First-principles data

formula  system  theory  remark  result
dissociation of adsorbed Ru(C₂H₅)Cl₃ into adsorbed Ru(C₂H₄)Cl₃ and H on Ru(0001)  -  rev-vdW-DF2  this method puts whole depositions too far uphill  energy change of the surface reaction, each species adsorbed on its own -0.52 eV
clean Si(001)-2×1  reaction SnCl2(g) → SnCl2* (addition to dangling bonds; the Sn atom bridges the two sites) at neighbouring atoms of two dimers in one row (bare Si and bare Si), 2.36 nm² cell  HSE06-D3(BJ)//r²SCAN+rVV10  not checked against measurements; other bonds change too  reaction energy relative to the separated reactants -2.32 eV